barium gallium oxide BaGa4O7 in Pmn21; DFT (r2SCAN); lattice constant a: 13.11 Å; lattice constant b: 5.238 Å; lattice constant c: 4.984 Å